Calculated properties

[r2SCANh] rhombohedral Ca12Bi7AlGe12O48 in R-3, no. 148: volume = 13.2 Å³/atom
[r²SCAN] tetragonal Pt2ZnAl in I4/mmm, no. 139, NM calculation: volume = 14.2 Å³/atom
[HSE06] double perovskite Ba2CaTeO6: calculated band gap = 5.28 eV
[the study of a defect (r2SCAN+rVV10, along one configuration coordinate)] triclinic ordered Sb2Se2.625S0.375 in P-1, no. 2, Na_Sb: defect's Huang-Rhys factor = 85.4
[r²SCAN] CaPtP in Pmc21: volume = 19.7 Å³/atom
[r2SCAN+rVV10] rhombohedral CrZr3Se8 in R-3m, no. 166 (remark: the magnetic order is undecided): largest atomic moment = 2.83 μB, magnetisation = 0.00 T, size of the spin polarisation at Fermi level = 0.00 %, lead of parallel spins over the best other order = -1 meV per magnetic atom
[r2SCANh] rhombohedral ScSbTe3 in R3m, no. 160: volume = 32.0 Å³/atom
[r²SCAN] triclinic Na4SiO4 (tetrasodium orthosilicate) in P-1, no. 2, neutral V_Si, Si-rich conditions: defect formation energy = 13.94 eV